Calculated properties

r2SCAN meta-GGA predicts that an O atom (bonded to 2 Ga and 1 Zn; 3.87 Å from the defect) at interstitial H (charge +1; as a hydroxyl; nearest metals Zn at 2.4 Å, In at 2.7 Å, In at 2.9 Å, Zn at 2.9 Å and In at 2.9 Å) in non-crystalline InGaZnO4 (remark: not checked against measurements; a learned potential made the glass; includes a lasting rearrangement of the glass; without the cell's charged background, about 0.2 eV higher per unit of positive charge; with the core hole its sign may differ) has an initial-state O 1s core-level binding energy shift relative to the O average in the defect-free film of 0.68 eV and a change in the atom's initial-state O 1s binding energy on introducing the defect of -0.01 eV.